Task: estimate the DFT-HSE06 result for SrAgCrF6 [P21/c].
Answer: calculated minimum direct band gap 5.15 eV

Q: What does DFT-r2SCAN give for TlTaSi3O9 [P-6c2]?
A: The energy offset between the first and second valence bands is 0.01 eV.

Q: What does DFT-r2SCAN give for Zr5Ir2 [C2/c]?
A: The total DOS at the Fermi energy calculated with SOC is 0.67 per eV per atom and the spin-orbit-corrected cohesive energy E_coh is 6.39 eV atom⁻¹.

Task: estimate the r²SCAN+rVV10 shifted to the HSE06 gap result for CsNaPdBi2 [Cmcm].
Answer: calculated E_onset − Eg 0.41 eV, photon energy at which the direct absorption coefficient reaches 10 μm⁻¹ 1.24 eV, direct optical absorption coefficient α at λ = 589 nm 48 per μm and maximum theoretical PV efficiency for a 0.5-micrometer-thick absorber (direct absorption only) 16.7 %